DFT results

- Sc2ZrNiCu2Al3 (Amm2): r2SCAN elastic shear modulus 53.0 GPa, modulus of elasticity in tension 138 GPa, Poisson ratio 0.30, crystal density 5.07 g/cm3, bulk modulus under hydrostatic loading 117 GPa, AU 2.3
- YScAl2 (P4/mmm): r2SCAN elastic shear modulus 41.0 GPa, modulus of elasticity in tension 103 GPa, Poisson ratio 0.26, crystal density 3.67 g/cm3, bulk modulus under hydrostatic loading 72.7 GPa, AU 5.0
- CoCu2Al7 (P4/mnc): r2SCAN elastic shear modulus 73.6 GPa, modulus of elasticity in tension 184 GPa, Poisson ratio 0.25, crystal density 4.36 g/cm3, bulk modulus under hydrostatic loading 124 GPa, AU 0.09
- tetragonal Cu3SnS4: r2SCAN elastic shear modulus 29.5 GPa, modulus of elasticity in tension 78.9 GPa, Poisson ratio 0.34, crystal density 4.73 g/cm3, bulk modulus under hydrostatic loading 80.8 GPa, AU 1.0 [measured: density 4.56 g/cm³ (kuramite)]